{"compound": "O2RbYb", "space_group": "R-3m, No. 166", "method": "r2SCAN meta-GGA", "ytterbium site moment [Bohr magnetons]": 0.91, "oxygen site moment [Bohr magnetons]": 0.04}
{"compound": "ordered Hf0.5Ti0.5Pt", "space_group": "Amm2, No. 38", "method": "r2SCAN meta-GGA", "remark": "metallic, and in good metals electrons carry most of the heat", "bulk modulus divided by modulus of rigidity": 3.12, "longitudinal sound velocity v_L [km s⁻¹]": 4.27, "transverse sound velocity [km s⁻¹]": 2.03, "average elastic wave velocity v_m [km s⁻¹]": 2.28, "θ_Debye [K]": 261, "minimum lattice thermal conductivity κ_min [W/(m K)]": 0.69}